{"formula": "Ag2Al2Se3S", "sg": "C2", "xc": "optPBE-vdW", "remark": "doubtful", "harmonic average of the effective mass of holes over crystal directions [m_e]": 0.478}
{"formula": "CuAuSn", "sg": "I4/mmm", "case": "+0.5% biaxial strain in the (001) plane", "xc": "DFT (PBEsol)", "min. optical phonon freq. at Γ (imag. as negative) [1/cm]": 35.41}